First-principles data

Q: What does HSE12s give for a neutral Pd vacancy in Sc₄CoPd₂Zn (space group R3̄m, no. 166) (32-atom cell)?
A: The density of states N(E) averaged over approximately E_F ± 0.4 eV is 0.466 states/eV per atom.

Q: What does optB86b-vdW give for NiSe₂ (space group P3̄m1, no. 164)?
A: The calculated E_g is 0.00 eV.

Task: estimate the r2SCAN result for a neutral Te vacancy (site 3 of 3) in Pb₅CdSe₃Te₃ (space group Pmm2, no. 25) (24-atom cell, from the pure elements).
Answer: ΔE_f 2.38 eV

Task: estimate the r2SCAN result for Hg₂SiS₄ (space group I4̄2m, no. 121).
Answer: cell volume per atom 24.9 Å^3/atom

Task: estimate the HSE06 result for Sn incorporated on the Pd sublattice in padmaite (PdBiSe) (1 in 8).
Answer: substitutional energy 1.25 eV

Task: estimate the HSE06 result for Ba₂ScIrO₆ (space group Fm3̄m, no. 225).
Answer: largest single-site spin moment (m_max) 1.213 μB

Task: estimate the PBEsol result for Ta₂W₃Si₁₀ (space group C2/m, no. 12).
Answer: cell volume per atom 13.8 Å^3/atom

Q: What does rev-vdW-DF2 give for neutral Se on the S site in PbSn₂S₂Se (space group P2₁, no. 4) (24-atom cell, from the pure elements) (remark: doubtful: it includes the strain energy of another functional's geometry)?
A: The ΔE_f is 0.24 eV.